Computed values

crystal; space group; method; cell volume per atom [Å3/atom]
Bi10Se3; R-3m; r2SCAN+D4; 33.6